First-principles data

Within DFT (r2SCAN), borosilicate glass with four B for every 15 Si, containing one interstitial Al atom (q = +1, EF = Eg/2 above the VBM, average of the lowest-energy sites of all cells) (remark: not checked against measurements; the glass is a bond-switching model) is found to have an E_sol (ref. bulk Al) of 1.34 eV and a solution energy relative to a free Al atom of -2.24 eV.

Within PBEsol ΔSCF on r2SCAN+rVV10 geometries, an O atom (bonded to 3 W of the surface) of reacted NO (split into N (on W) and O (on W)) on pristine tungsten (110) substrate (θ = 0.88 nm⁻²) (remark: not checked against measurements; other products may be lower) is found to have an O 1s BE shift from O with 2 bonded H neighbors in H₂O vapor (WF of the adsorbate-free surface added) of -4.16 eV.

The reaction Ni(NH2)* + Cl* → Ni vacancy + NiCl(NH2)(g) at a top Ni atom (originally bonded to 5 Cl) on (10-14) surface of NiCl₂ (periodic surface cell, 1.44 nm² in area) was studied in RPBE//r2SCAN+rVV10 (remark: not checked against measurements), where its desorption energy (E_des) of the etch product equals 1.65 eV.

Within hybrid DFT (HSE06), an oxygen–zirconium divacancy in zircon-type ZrSiO₄ (most favourable atomic arrangement for each defect charge) (remark: not checked against measurements) is found to have a change in defect formation energy at -1.5% volumetric strain under hydrostatic deformation, charge state 0 of 105 meV, a change in defect formation energy at +1.5% volumetric strain under hydrostatic deformation, charge state 0 of -162 meV, an E_form(ε_biax = -2%) − E_form(ε_biax = 0), (001) plane, q = 0 of -65 meV, an E_form(ε_biax = +2%) − E_form(ε_biax = 0), (001) plane, q = 0 of -236 meV, a formation energy at -1% strain under [100] uniaxial stress relative to the unstrained crystal, charge state 0, energetically most favourable orientation of -106 meV and a formation energy at +1% strain under [100] uniaxial stress relative to the unstrained crystal, charge state 0, energetically most favourable orientation of -153 meV.

Within r2SCAN with HSE06 band edges + a polaron self-interaction correction, La on In's site in bixbyite In2O3 (Ia-3) (on the 24d site with 6 O neighbours at a mean 2.19 Å, in the growth that favours it most, with chemical potentials relative to the elements of -4.73 eV for La and -0.02 eV for In) (remark: not checked against measurements) is found to have a formation energy in the +1 charge state with the Fermi level at the valence band maximum of 0.64 eV.

The reaction RuO4 → RuO3* + O* at a full inhibitor layer of (dimethylamino)trimethylsilane (bound by SiMe3(NMe2) → SiC5H14N* + ½ H2; 1.9 per nm²) on clean (0001) surface of ruthenium (1.57 nm² of surface per supercell) was studied in rev-vdW-DF2//r2SCAN+rVV10 (remark: not checked against measurements; from a constrained structure, not a true saddle; the inhibitors move aside, over an unknown barrier), where its transition-state level, with the zero of energy at the separated reactants equals -3.70 eV and its change in transition-state energy on inhibition, inhibited minus uninhibited, most favourable site on each surface equals 0.84 eV.

Within ωB97M-V//ωB97X-D3(BJ), gaseous ZnEt2(NMe3) (name: diethyl(trimethylamine)zinc) (remark: not checked against measurements) is found to have a first vertical ionization energy of 7.88 eV and a first adiabatic ionization energy of 7.02 eV.

the gas-phase dissociative ionization e⁻ + Si(allyl)Me3 → SiMe3 + allyl⁺ + 2 e⁻ was studied in ωB97M-V//ωB97X-D3(BJ) (remark: not checked against measurements), where its thermochemical onset at 0 K equals 11.35 eV.

Tricarbonyl(trimethylenemethane)ruthenium adsorbed on TiN(111) capped by 1 ML O in the next-layer N positions, with one in three O bearing H (0.93 nm² of surface per supercell) was studied in rev-vdW-DF2//r2SCAN+rVV10 (remark: not checked against measurements), where its molecular E_ads, negative for exothermic adsorption equals -0.60 eV.

Al-doped polar orthorhombic (Pca2_1) HfO₂ with Al on 6.25% of cation sites, compensating vacancies on 1.56% and uncompensated vacancies on 1.56% of the O sites (stress-free, single Hf₃₀Al₂O₆₂ special quasirandom structure, collective polarization reversal through the nonpolar tetragonal intermediate) was studied in DFT (r2SCAN) (remark: not checked against measurements; the tetragonal structure is distorted), where its polarization reversal barrier equals 77.5 meV per formula unit, its energy of the switched state relative to the initial state, with the dopant sites unchanged equals 55.9 meV per formula unit and its ferroelectric polarization Ps along c, half of the total reversal 2P_s equals 49.8 μC/cm2.

Within harmonic transition-state theory on optB88-vdW//rev-vdW-DF2, the reaction Ir(MeCp)(cod)* → Ir(cyclo[C(CH2)CHCHCHCH])(cod)* + H* on Ir(111) precovered with 0.6 (MeCp) per nm² (1.61 nm² cell, cod: 1,5-cyclooctadiene) (remark: the same calculation in rev-vdW-DF2 missed its lab check on clean surfaces' barriers; may be too fast, as any rise to the separated fragments isn't counted) is found to have a log10 kf(200 °C) in s⁻¹ of 3.5, a log10 kf(300 °C) in s⁻¹ of 5.1 and a log10 kf(400 °C) in s⁻¹ of 6.2.

tantalum trialuminide (Al₃Ta) (I4/mmm) (tetragonal D0_22, Al excess of 0.2 at.%) was studied in RPBE + transition-state theory with r2SCAN vibrations (remark: the same calculation in r2SCAN missed its lab check on diffusion in compounds; a lower path may exist), where its local Arrhenius slope −kB ∂ln D/∂(1/T) at 300 °C for net-transport, non-tracer D of whole formula units along c equals 4.97 eV, its log10 Dc of whole formula units (Dc in cm²/s, net transport along c, not tracer) at 100 °C equals -66.6, its log10 Dc of whole formula units (Dc in cm²/s, net transport along c, not tracer) at 300 °C equals -43.2 and its log10 Dc of whole formula units (Dc in cm²/s, net transport along c, not tracer) at 400 °C equals -36.7.